Sr2FeNiO6 (Fm-3m), neutral Fe vacancy (VFe), simulation box of 40 atoms
functional: HSEsol
remark: doubtful
net spin magnetization integrated over the cell: 15.38 μB

Rb3NaRu2O8 (P-3m1), Cl substituting for O (2-fold site), 1 in 24
functional: PBEsol
net spin magnetization integrated over the cell: 13 μB

RbScCr2O8 (C2/m), neutral interstitial H atom (H_{i}), simulation box of 48 atoms
functional: r2SCAN
net spin magnetization integrated over the cell: 1 μB
maximum local spin moment: 0.778 μB

In2Al5As5Sb2 (Cm), neutral Sb vacancy (site 2 of 2), 42-atom cell
functional: r2SCAN
remark: doubtful
net spin magnetization integrated over the cell: 1 μB

Al3N2P (Cm), neutral P vacancy (VP) (site 1 of 2), simulation box of 36 atoms
functional: PBEsol
net spin magnetization integrated over the cell: 1 μB
maximum local spin moment: 0.065 μB

chalcopyrite CuInTe2, Sc replacing Cu (ScCu), 1 out of 8
functional: DD-RSH-CAM
remark: doubtful
net spin magnetization integrated over the cell: 0.000 μB
maximum local spin moment: 0.002 μB

bixbyite In2O3 (Ia-3), Fe replacing In (FeIn) (site 1 of 2), 1 out of 16
functional: r2SCAN
net spin magnetization integrated over the cell: 5 μB
maximum local spin moment: 4.113 μB

NiBiAsO5 (P-1), Ag replacing Ni (AgNi), 1 out of 4
functional: PBEsol
remark: doubtful: the cell isn't fully relaxed
net spin magnetization integrated over the cell: 5 μB
maximum local spin moment: 1.533 μB

Zn7SSe6 (Imm2), neutral Zn vacancy (VZn) (site 2 of 4), simulation box of 28 atoms
functional: r2SCAN
remark: doubtful
net spin magnetization integrated over the cell: 0.275 μB
maximum local spin moment: 0.101 μB

delafossite CuAlO2 (R-3m), Zr substituting for Cu, 1 in 16
functional: r2SCAN+rVV10
net spin magnetization integrated over the cell: 3 μB
maximum local spin moment: 0.628 μB

Pb4Hf3TiO12 (Pm), Al substituting for Pb (site 3 of 3), 1 in 8
functional: PBEsol
net spin magnetization integrated over the cell: 1 μB
maximum local spin moment: 0.126 μB

Li3PS4 (Pmn21), neutral P antisite on the S site (PS) (site 1 of 3), simulation box of 32 atoms
functional: PBEsol+SOC
net spin magnetization integrated over the cell: 0.998 μB
maximum local spin moment: 0.325 μB
largest magnitude of the atomic orbital moment μL: 0.001 μB